Calculated properties

α-cristobalite SiO2(101) with 4.9 single silanols per nm², reaction O-AlCl2* + N2H4 → O-AlCl(NHNH2)* + HCl (co-reactant's ligand exchange; following O-H* + AlCl3 → O-AlCl2* + HCl; the grafted Al is bonded to one O and one OH of the surface), 1.63 nm² cell; rev-vdW-DF2//r2SCAN+rVV10 (remark: r2SCAN+rVV10 missed its lab check on barriers; the products lie above the transition state; the saddle covers only part of the step); transition-state energy above the adsorbed reactants 1.30 eV; transition-state energy relative to the separated reactants 0.11 eV; overall E<sub>a</sub> (max. rise from any state to a later state, incl. desorption) 1.74 eV
m-hafnium oxide, C<sub>O</sub>–Lu<sub>Hf</sub> complex, in its lowest form at each charge; DD-r2SCAN (remark: not checked against measurements); relaxation volume ΔV<sub>rel</sub> of the 0 charge state 7.9 Å3